{"compound": "OH-terminated α-cristobalite SiO2(101) with 4.9 OH nm⁻² as single silanols", "system": "reaction O-SiHCl2* + H2O2 → O-SiHCl(OOH)* + HCl (co-reactant's ligand exchange; following O-H* + SiHCl3 → O-SiHCl2* + HCl; the grafted Si is bonded to one O of the surface), cell area 1.63 nm²", "method": "HSE06-D3(BJ)//r2SCAN+rVV10", "remark": "r2SCAN+rVV10 missed its lab check on barriers; a higher saddle may lie on the way", "E_act (adsorbed reactants → TS) [eV]": 0.64, "ETS relative to the separated reactants [eV]": 0.03, "transition-state energy relative to the adsorbed products [eV]": 0.47}